First-principles data

crystal & space group & method & remark & result \\
\hline
tetragonal Ti₆V₄Fe₁₉Si₁₁ & P-4, no. 81 & r2SCAN & the magnetic order is undecided & largest atomic moment 1.25 μB; magnetisation 0.02 T; size of the spin polarisation at Fermi level 3 % \\
rhombohedral BiGeTe₃ & R-3, no. 148 & r2SCAN & - & density 6.16 g/cm³; energy above competing phases -38 meV/atom; cohesive energy 2.80 eV/atom \\